compound, symmetry, theory, result
tetragonal Co2Ga3Ir, P4/mmm, r²SCAN, average QTAIM atomic volume of Co 12.0 Å3; average QTAIM atomic volume of Ir 17.8 Å3; average QTAIM atomic volume of Ga 10.9 Å3
tetragonal In2ScZr, P4/mmm, r²SCAN, average QTAIM atomic volume of Sc 13.9 Å3; average QTAIM atomic volume of Zr 18.6 Å3; average QTAIM atomic volume of In 27.9 Å3
rhombohedral AlCa2Ni6Si, R-3, r²SCAN, average QTAIM atomic volume of Ca 14.2 Å3; average QTAIM atomic volume of Ni 17.0 Å3; average QTAIM atomic volume of Al 10.6 Å3; average QTAIM atomic volume of Si 15.6 Å3
tetragonal InPd4Y5, P4/mmm, r²SCAN, average QTAIM atomic volume of Y 16.0 Å3; average QTAIM atomic volume of Pd 27.7 Å3; average QTAIM atomic volume of In 33.3 Å3
tetragonal CoTi5Zn4, P4/mmm, r²SCAN, average QTAIM atomic volume of Ti 11.7 Å3; average QTAIM atomic volume of Co 16.8 Å3; average QTAIM atomic volume of Zn 18.8 Å3
rhombohedral In2MgZn, R-3m, r²SCAN, average QTAIM atomic volume of Mg 8.5 Å3; average QTAIM atomic volume of Zn 18.2 Å3; average QTAIM atomic volume of In 30.5 Å3
K2Sm2PaSe6, C2/m, r2SCAN+rVV10, average QTAIM atomic volume of K 22.2 Å3; average QTAIM atomic volume of Sm 18.7 Å3; average QTAIM atomic volume of Pa 21.4 Å3; average QTAIM atomic volume of Se 40.3 Å3
ScMgAgSn, Pmmm, r²SCAN, average QTAIM atomic volume of Sc 12.6 Å3; average QTAIM atomic volume of Mg 7.1 Å3; average QTAIM atomic volume of Ag 29.0 Å3; average QTAIM atomic volume of Sn 33.8 Å3
hexagonal Ge2In3PtPu3, P-62m, r²SCAN, average QTAIM atomic volume of Pu 22.8 Å3; average QTAIM atomic volume of Pt 25.1 Å3; average QTAIM atomic volume of In 21.1 Å3; average QTAIM atomic volume of Ge 25.1 Å3
orthorhombic AuTa2W, Cmmm, r²SCAN, average QTAIM atomic volume of Ta 15.5 Å3; average QTAIM atomic volume of W 18.0 Å3; average QTAIM atomic volume of Au 19.5 Å3
triclinic H2I7Mn2, P1, r2SCAN+U+rVV10, average QTAIM atomic volume of Mn 13.3 Å3; average QTAIM atomic volume of H 7.0 Å3; average QTAIM atomic volume of I 44.9 Å3
rhombohedral Ra2SSe, R-3m, r2SCAN+rVV10, average QTAIM atomic volume of Ra 32.9 Å3; average QTAIM atomic volume of Se 44.4 Å3; average QTAIM atomic volume of S 39.7 Å3